According to DFT-LDA, orthorhombic Hf4CN3 (Cmmm, no. 65) has a near-Fermi-level density of states (DOS, window half-width ≈ 0.4 eV) of 0.248 states/eV per atom.

At the DFT (PBEsol) level, a (010) slab of orthorhombic FeMnP2 (Pmn2_1, no. 31) (15.5 Å film) shows a surface energy of 2.97 J/m².

At the r2SCAN+rVV10 level, a sheet of TaMoSe4 (C2/m) (2 layers) shows a near-Fermi-level density of states (DOS, window half-width ≈ 0.2 eV) of 0.557 states/eV per atom.

According to DFT-LDA, germanium-site antimony (Sb_{Ge}) (next to 1 Ge, 1 Si and 2 Sn) in triclinic Si6Ge3CSn2 (P1, no. 1) (1 in 12) (remark: doubtful: it includes the strain energy of another functional's geometry) has an energy of substitution of 0.67 eV.